The (201) surface of Gd3CuO6 (Cmc21) was studied in r2SCAN (remark: may be polar), where its specific surface energy equals 1.12 J m⁻².
The (10-14) face of NbHfC2 (R-3m) was studied in r2SCAN (remark: on (10−14), N next to Hf, H to C and Hf), where its r2SCAN activation energy for dissociation of adsorbed NH3 equals 0.95 eV, its r2SCAN NH3(g) dissociative chemisorption barrier equals 0.04 eV and its r2SCAN transition-state energy for NH3 dissociation equals 0.037 eV.
The (0001) face of Al7Ag2Ca3 (R-3m) was studied in r2SCAN, where its workfunction equals 2.93 eV.
Within r2SCAN+rVV10, the (101) face of InHf (P4/mmm) is found to have a specific surface energy of 1.56 J m⁻².
Within r2SCAN+rVV10, Ta4Bi5NaO18 (Cm) is found to have an elastic shear modulus of 64 GPa and a Young's modulus (Y) of 152 GPa.
The (100) face of Al8Cu4Hf (I4/mmm) was studied in RPBE, where its ΔE_N (RPBE) equals -1.13 eV.
BiSbTe2S (R3m) was studied in r2SCAN+rVV10, where its vacuum level offset ΔE_vac between the two sides of an isolated layer equals 0.13 eV.
TbBr (R-3m) was studied in r2SCAN+D4, where its incompressibility equals 25 GPa.